DFT results

formula	space group	case	method	remark	formation energy [eV per atom]
MgCdCl2Br2	Cm	sheet, 1 layer	RPBE+D3	doubtful: it includes the strain energy of another functional's geometry	-1.37